Formula	Space group	Method	Remark	Magnetic moment [μB/atom]	observed
tetragonal Sr3ZnTiN4 (strontium zinc titanium nitride)	P4/nmm	r²SCAN	-	0.0	-
rhombohedral Li-La-Mg compound Li8La2Mg9	R-3m	r²SCAN	-	0.0	-
rhombohedral Co2Pt3O8 (cobalt platinum oxide)	R-3m	r2SCAN+U	-	0.0	-
tetragonal CuZn2GaS4 (copper zinc gallium sulfide)	I-4	r²SCAN	-	0.0	-
tetragonal ThTiO4 (thorium titanium oxide)	I4_1/amd	r²SCAN	-	0.0	-
rhombohedral magnesium ferrite	R-3m	r²SCAN	-	0.0	MgFe2O4 (spinel, Fd-3m): saturation moment per atom = 0.157 μB (0 K)
monoclinic HSI	P2_1	r2SCAN+D4	-	0.0	-
monoclinic calcium peroxide	C2/c	r²SCAN	-	0.0	-
monoclinic BaSbO2(OH)3	C2/m	r2SCAN+rVV10	-	0.0	-
rhombohedral Ra2AcBiO6 (radium actinium bismuth oxide)	R3	r2SCANh	-	0.0	-
rhombohedral Dy2GeTe	R-3m	GGA-PBE	4f moments left out	0.0	-
trigonal Cr2SbO6	P-31c	GGA-PBE	-	0.6	-